First-principles data

formula & symmetry & method & result \\
\hline
Ag4 La3 Si4 & Immm & r2SCAN & states at the Fermi level per eV per atom of its element (La 5d) 0.71; states at the Fermi level per eV per atom of its element (La 4f) 0.069; states at the Fermi level per eV per atom of its element (Ag 4d) 0.077; states at the Fermi level per eV per atom of its element (Si 3p) 0.37 \\
Ga5 Rh4 Y2 & Fmmm & r2SCAN & states at the Fermi level per eV per atom of its element (Y 4d) 0.74; states at the Fermi level per eV per atom of its element (Rh 4d) 0.47; states at the Fermi level per eV per atom of its element (Ga 4s) 0.021; states at the Fermi level per eV per atom of its element (Ga 4p) 0.44 \\